Simulation summary

We ran HSE on a single F-for-O substitution in a low-density model of amorphous InGaZnO$_4$ at 4.75 g/cm³ (where the host O had bonds of 2.06 Å to Zn and 2.07 and 2.09 Å to In, Fermi level at the bottom of the conduction band, with respect to 1/2 F$_2$ and 1/2 O$_2$) (remark: a learned potential made the glass; not checked against measurements; one site in one model) and found that its energy of formation for charge state +1 is -0.93 eV and its energy of formation for charge state -1 is -1.07 eV.
When the gas-phase reaction Li(NMe2) → LiH + MeN=CH2 is calculated with ωB97M(2)//PBE0-D3(BJ) (remark: not checked against measurements), the ΔrH(298 K) is 144.0 kJ mol⁻¹.
We ran HSE on Mg$_{Sn}$ in romarchite (stannous oxide) (remark: this method missed its lab check) and found that its sole stable charge state is 0.00 e.
We ran r2SCAN with HSE06 band edges + a polaron self-interaction correction on C$_{Zr}$ in ordered Hf$_{0.5}$Zr$_{0.5}$O$_2$ (#2) (ordered alloy, under the most favorable growth conditions for the defect, Δμ_C = -1.89 eV and Δμ_Zr = -9.04 eV relative to the elemental phases) (remark: not checked against measurements) and found that its E$_{form}$ at the VBM (q = +1) is 1.17 eV.
When the etch step *NbO + *Cl → NbOCl(g) (the Nb is an adatom, and takes Cl from the terrace) on Nb(110) with 4.9 Cl per nm² on its terrace (1.23 nm² cell) is calculated with transition-state theory on r2SCAN+rVV10 (remark: not checked against measurements; the products lie above the transition state; the saddle may be that of another motion), the log10 of the rate constant of the barrier-crossing step at 25 °C, with k in s⁻¹ is 5.6, the log10 of the rate constant of the barrier-crossing step at 250 °C, with k in s⁻¹ is 8.7 and the log10 of the rate constant of the barrier-crossing step at 600 °C, with k in s⁻¹ is 10.4.
When the reaction Zn(C2H5)2(g) + 1/2 [RhCl(CO)2]2(g) → Rh(s) + Zn(C2H5)Cl(g) + 1/2 C2H4(g) + 1/2 C2H6(g) + 2 CO(g) is calculated with RPBE//rev-vdW-DF2 (remark: this method missed its lab check, putting depositions too far uphill), the electronic energy change of the reaction, ΔE is 0.66 eV, the reaction free energy ΔG(T = 200 °C, p$_i$ = 1 bar for each gas) is -1.14 eV, the reaction free energy ΔG(T = 300 °C, p$_i$ = 1 bar for each gas) is -1.49 eV and the reaction free energy ΔG(T = 400 °C, p$_i$ = 1 bar for each gas) is -1.83 eV.
When Sn on Ga's site next to a vacancy of Ga in wurtzite GaN (P63mc) (net spin 3 μB at charge +1 and 2 μB at charge 0) is calculated with r²SCAN (remark: the spin is unsure; this method missed its lab check), the donor level (1+/0) above E$_v$ is 0.38 eV and the donor level (1+/0) below E$_c$ is 1.98 eV.
We ran r²SCAN on amorphous indium gallium zinc oxide (In:Ga:Zn = 4:2:3 in atomic ratio) with interstitial hydrogen (realization no. 5 of the 168-atom cell, electron chemical potential at the CBM, atomic reference ½H$_2$) (remark: a learned potential made the glass; not checked against measurements; the trap may ionise in a larger cell; includes a lasting rearrangement of the glass) and found that its most-stable-site formation energy (charge -1, OH plus two adjacent trapped electrons) is 0.57 eV.
We ran r2SCAN+rVV10 on the reaction MoO2Cl* → MoO2* + Cl* (further dissociation; following MoO2Cl2 → MoO2Cl* + Cl*; the grafted Mo is bonded to three Ge of the surface) on clean buckled-dimer Ge(100)-p(2×2) (1.28 nm² simulation cell) (remark: not checked against measurements; a lower path may exist) and found that its activation energy is 1.26 eV and its reverse reaction barrier is 0.67 eV.
When STHs (O-O peroxide defect, q = +2) in a-In-Ga-O (In/Ga = 1/2) (on atoms within a few Å of an O site at the top of the valence band, originally bonded to Ga at 1.81 Å, Ga at 1.86 Å) is calculated with DD-PBE0 (remark: a learned potential made the glass; not checked against measurements, and a related check on crystals missed; one site in one model), the transition level (2+/0) below E$_c$ is 2.29 eV and the transition level (2+/0) above E$_v$ is 1.55 eV.
When a Zn atom (bonded to 5 O; 3.90 Å from the defect) at an O vacancy holding two H (charge +2; as one H on metal and a hydroxyl; the missing O was bonded to 1 In and 3 Zn; nearest metals Zn at 1.8 Å, In at 2.0 Å, Zn at 2.4 Å, Zn at 2.4 Å and In at 3.6 Å) in amorphous In-Ga-Zn oxide (In:Ga:Zn = 5:1:6) is calculated with HSE06 on r2SCAN geometries (remark: such values missed their lab check; a learned potential made the glass; includes a lasting rearrangement of the glass), the QCC C_Q for Zn-67 is -7.8 MHz.
We ran ωB97X-D3(BJ) on the transition state of the gas-phase reaction Ru(C2H5)Cp(CO)2 + Si(OH)(CH3)(OSiH3)2 → Ru(OSi(CH3)(OSiH3)2)Cp(CO)2 + C2H6 (singlet path; second reactant: a molecular model of a silanol beside a methyl; surface modeled: a low-k organosilicate) and found that its modulus of the imaginary frequency ω‡ is 1096 cm⁻¹, its d(Ru–H) of the additional bond between the reactants is 1.96 Å, its Mayer bond order of the additional Ru–H bond between the two reactants is 0.14 and its Hirshfeld fragment charge (first reactant) is 0.13 e.
When half-Heusler AuBiCa is calculated with RPBE + Boltzmann transport with electron-phonon scattering (remark: the same calculation in r2SCAN missed its lab check; without dispersion, so weakly bound layers or chains may lie too far apart), the ρ$_{ph}$(295 K) is 29.1 μΩ cm and the electron mean free path at 295 K, ρλ/ρ$_{ph}$ is 22.1 nm.
When a Ga$_2$S$_3$ monolayer (α-In$_2$Se$_3$ prototype) (at +4% biaxial strain, uniform polarization reversal at fixed lattice, starting with the fourfold metal below and sixfold above, s is the path length over all atoms) is calculated with r2SCAN+rVV10 (remark: not checked against measurements), the height of the middle anion above the metals' mean at s = 0.31 Å is 0.33 Å, the height of the middle anion above the metals' mean at s = 0.62 Å is 0.30 Å, the height of the middle anion above the metals' mean at s = 0.95 Å is 0.24 Å, the height of the middle anion above the metals' mean at s = 1.28 Å is 0.18 Å, the height of the middle anion above the metals' mean at s = 1.59 Å is 0.12 Å and the height of the middle anion above the metals' mean at s = 1.96 Å is 0.05 Å.
We ran GGA-PBEsol on La-doped layered hexagonal GaN (8.33% of cation sites, layers held flat) (epitaxial constraint: wurtzite-phase (0001), biaxial strain -1%, single quasirandom configuration, Ga$_{44}$La$_4$N$_{48}$) (remark: not checked against measurements) and found that its a-axis lattice parameter is 3.220 Å and its cell length c is 5.595 Å.
We ran PBE0-D3(BJ)//ωB97X-D3(BJ) on the gas-phase dissociative electron attachment e⁻ + SiMe3Cl → SiMe2Cl⁻ + CH3 (remark: not checked against measurements) and found that its 0 K thermochemical threshold energy is 2.44 eV.
When the fcc Cu(111)–C40 VSi$_2$(0001) contact (bottom-up layer order, 3:1 surface-cell ratio, up to 1.7% applied strain, close-packed rows parallel) is calculated with r²SCAN (remark: this method missed its lab check; an idealized interface), the W$_{ad}$ (VSi$_2$ on Cu) is 2.70 J m-2.
We ran r2SCAN+rVV10//rev-vdW-DF2 on the reaction CH2N(CH2)NH2* → CH2NCH2* + NH2* on Ir(111) (remark: the same calculation in rev-vdW-DF2 missed its lab check) and found that its reaction barrier measured from the adsorbed reactant is 1.32 eV.
When Mo(CO)6 adsorbed on a full inhibitor layer of pyridine (bound by pyridine → C5H4N* + ½ H2; 4.7 per nm²), less one molecule per cell, on W(110) (clean surface) (cell footprint 1.48 nm², gas pressure set to 10 Pa) is calculated with transition-state theory on r2SCAN+rVV10 (remark: not checked against measurements; with estimated vibrations), the log10 θ$_{eq}$ of the intact molecule at 250 °C, neglecting reactions is -4.7.
When gaseous TiCl2(NEtMe) (name: dichloro(ethylmethylamido)titanium) is calculated with ωB97M-V//ωB97X-D3(BJ), the energy change of the cation on relaxation from the neutral geometry (with rearrangement) is -0.39 eV and the E(anion//anion) − E(anion//neutral) is -0.45 eV.
When Si$_{i}$ in rhodium silicide (#62) is calculated with PBEsol + dilute-defect thermodynamics (remark: not checked against measurements; may not be converged with the cell's size; may depend on the cell's size), the effective defect formation energy in the stoichiometric compound at low temperature is 2.91 eV.
When gaseous InEtCl (name: chloro(ethyl)indium) is calculated with ωB97X-D3(BJ), the ZPVE is 1.773 eV.
When the gas-phase dissociative electron attachment e⁻ + ZnHCl → ZnH⁻ + Cl is calculated with B2GP-PLYP-D3(BJ)//ωB97X-D3(BJ) (remark: not checked against measurements), the 0 K thermochemical threshold energy is 3.85 eV.
We ran ωB97X-D3(BJ) on gaseous Ti(NH2)(NMe2)⁺ (doublet, cation of: amido(dimethylamido)titanium) and found that its minimum center–ligand bond length r(Ti–N) is 1.818 Å, its max. central atom-ligand distance d(Ti-N) is 1.864 Å and its angle N-Ti-N is 126 deg.
When wurtzite AlN with Mg on 4.17% of the cation sites and Ta on 2.08% of the cation sites (stress-free, one quasi-random Al45Mg2TaN48 cell, lowest unconstrained path found for polarization reversal in 48 formula units) is calculated with r²SCAN (remark: not checked against measurements), the switching barrier E$_b$ is 85.2 meV per formula unit.
We ran rev-vdW-DF2 on SiCl$_2$CH$_3$ on the Si-terminated (10$\bar{1}$2) surface of NbSi$_2$ (remark: this method missed its lab check) and found that its E$_{form}$ using CH$_4$, SiH$_4$, HCl and H$_2$ gases as references is -2.28 eV.
We ran HSE06 on r2SCAN geometries on an O atom (bonded to 1 In and 3 Zn; 2.80 Å from the defect) at an O vacancy holding one H (charge +1; as H on metal; the missing O was bonded to 2 Ga and 1 Zn; nearest metals Ga at 1.7 Å, Zn at 1.9 Å, Ga at 2.1 Å, Ga at 2.9 Å and In at 3.5 Å) in amorphous In-Ga-Zn-O (In:Ga:Zn = 1:3:2) (remark: such values missed their lab check; a learned potential made the glass) and found that its C_Q(¹⁷O) is 1.83 MHz.
We ran PBE0-D3(BJ)//ωB97X-D3(BJ) on gaseous HfCl(NMe2) (name: chloro(dimethylamido)hafnium) (remark: not checked against measurements; the spin-orbit correction may lower a closed shell slightly too much) and found that its vertical IP is 6.66 eV, its adiabatic IE is 6.35 eV, its electron affinity (vertical) is 0.55 eV and its electron affinity (adiabatic) is 0.66 eV.
We ran RPBE + dilute-defect thermodynamics on Al$_2$Ti (#65) (0.2 at.% Al excess, a < b) (remark: the same calculation in r2SCAN missed its lab check on diffusion in compounds; may not be converged with the cell's size) and found that its E$_a$ = E$_f$ + E$_m$ for diffusion along [010] mediated by Al antisite-vacancy pairs at 300 °C, effective value is 2.73 eV.
When the reaction cyclo[C(CHCH)CHCHCHCH]* → cyclo[C(CHC)CHCHCHCH]* + H* on Mo(110) is calculated with rev-vdW-DF2 (remark: this method missed its lab check), the reaction barrier measured from the adsorbed reactant is 0.64 eV.
We ran RPBE//r2SCAN+rVV10 on the reaction SiH2Cl* → SiH2* + Cl* (decomposition of an adsorbed fragment; the group's Cl moves to a surface Ge atom that is three or more bonds from its site, and its Si atom bonds to a surface Ge atom that is two bonds from its site) at the two atoms of one dimer (Ge-SiH2Cl and Ge-Cl) on otherwise clean Si(001)-2×1, with its top layer of Ge (2.36 nm² cell) (remark: not checked against measurements) and found that its reaction energy to the product, at the best site found is 0.12 eV.
When gaseous RuMeF (name: fluoro(methyl)ruthenium) is calculated with binary-encounter-Bethe (BEB) theory on Hartree-Fock orbitals with an ωB97M-V threshold (remark: not checked against measurements; Hartree-Fock's electronic state may differ from DFT's), the total electron-impact ionization cross section at 10 eV is 0.0635 Å², the total electron-impact ionization cross section at 12 eV is 0.285 Å², the total electron-impact ionization cross section at 15 eV is 0.886 Å², the total electron-impact ionization cross section at 20 eV is 2.67 Å², the total electron-impact ionization cross section at 30 eV is 5.34 Å² and the total electron-impact ionization cross section at 50 eV is 7.67 Å².